Calculated properties

r2SCAN gives N replacing one Si atom near the interface of the HfO2/Si(001) stack after H addition (interface 1 (HfO2 on the upper Si(001) face), 2.1 Å into the Si) (remark: one site in one model; its depth differs with its charge; includes a wider rearrangement of the stack; not checked against measurements) a defect binding energy (positive if binding is favorable) relative to H_i placed 7.9 Å inside the Si, with the Fermi energy at the VBM of Si of 1.73 eV.
r2SCAN gives an O atom (bonded to 3 Ga; 2.91 Å from the defect) at an O vacancy holding one H (charge +1; as H on metal; the missing O was bonded to 3 Ga; nearest metals Ga at 2.0 Å, Ga at 2.0 Å, Ga at 2.2 Å, Ga at 3.1 Å and Ga at 3.3 Å) in amorphous Ga2O3 (remark: not checked against measurements; a learned potential made the glass; without the cell's charged background, about 0.2 eV higher per unit of positive charge; with the core hole its sign may differ) an initial-state ΔBE(O 1s) vs. the O mean in the defect-free film of 0.68 eV and an initial-state oxygen 1s core-electron binding energy minus that of the same atom without the defect of 0.03 eV.
ωB97M-V//ωB97X-D3(BJ) gives the gas-phase protolysis Sc(MeCp)3 + CH3OH → Sc(CH3O)(MeCp)2 + MeCpH (MeCpH: 1-methylcyclopentadiene) an Eckart tunneling coefficient of the highest-lying transition state at 100 °C of 1, an Eckart tunneling coefficient of the highest-lying transition state at 200 °C of 1, an Eckart tunneling coefficient of the highest-lying transition state at 300 °C of 1 and an Eckart tunneling coefficient of the highest-lying transition state at 400 °C of 1.
r2SCAN+rVV10 gives a 3-atom Sn cluster on the β-Si3N4(10-10) surface with NH2 and NH groups at 4.5 and 4.5 per nm², respectively (most stable structure that is 3D or stands on the surface) (remark: may include a change of the surface itself) a smallest Sn-Sn separation within the cluster of 2.73 Å, a shortest interatomic distance to N in the surface of 2.35 Å, a qB(cluster) of -0.11 e, a net Hirshfeld spin moment of the cluster of 0.0 μB and an adhesion energy relative to the free cluster frozen in its supported geometry (positive = bound) of 1.11 eV.
PBEsol on HSE06 geometries predicts that the mean line of the regular Si atoms inside the amorphous SiO2 in a stack of SiO2 on diamond(111) (remark: one small model of the interface; the frozen core made Si's shifts 12% too large in test molecules) has an RMS deviation of per-atom initial-state Si 2p shifts from their mean of 0.12 eV.
PBEsol + non-self-consistent spin-orbit coupling on rescaled r2SCAN geometries predicts that an unsupported (110) film with a thickness of 1.91 nm, made of zirconium disilicide [Cmcm, orthorhombic] (32 atomic planes, both surfaces truncated at the Si plane 0.37 Å above the next Si plane) has an electronic density of states at the Fermi energy, N(EF) of 0.254 states/(eV atom).
r2SCAN gives Mn diffusion by exchange with a vacancy in titanium diboride [P6/mmm, hexagonal] (substitutional on the Ti site, paired with V_Ti) a manganese Bader net charge in the minimum-energy state of 0.99 e, a Mn magnetic moment in the lowest-energy configuration of 2.88 μB, a relaxation volume Ω_rel of the lowest-energy state of -3.0 Å^3, a nearest manganese-boron separation in the lowest-energy state of 2.33 Å and a nearest manganese-titanium separation in the lowest-energy state of 2.99 Å.
r2SCAN+rVV10 predicts that the reaction P=O + H2 → P(H)-OH of one molecule with one P=O bond in borophosphosilicate glass (Si28B6P4O75, B:P:Si = 3:2:14) (at a representative 1.45 Å P=O bond, attack at the P of the PO₄ unit with bonds of 1.45, 1.57, 1.57 and 1.58 Å, double-bond O linked to 1 P) (remark: this method missed its lab check on reaction energies; the glass is a bond-switching model) has an overall reaction energy from the free gas molecule and guest-free glass to the product (negative if downhill) of 0.68 eV.